Simulation summary

scandium gallium antimonide Sc10Ga3Sb3 [P-62m], (10-12) slab | r2SCAN+rVV10 | specific surface energy: 1.35 J/m²
Li-Sr-Zn compound LiSr2Zn [Amm2], (013) slab | DFT-r2SCAN | specific surface energy: 0.44 J/m²